DFT results

[DFT (LDA)] GeBiSbTe4 (No. 8) (remark: doubtful: it includes the strain energy of another functional's geometry): ΔHf = -0.1 eV per atom
[DFT-r2SCAN] CaPbMo2O8 (No. 82): ΔHf = -2.4 eV per atom
[SevenNet-0 (machine-learned potential)] Lu2VAsS8 (No. 119): ΔHf = -0.9 eV per atom
[DFT-PBE] BP (No. 166): ΔHf = -0.3 eV per atom; vs experiment: BP (cubic, F-43m): formation enthalpy = -29 kcal/mol (295 K, from violet phosphorus)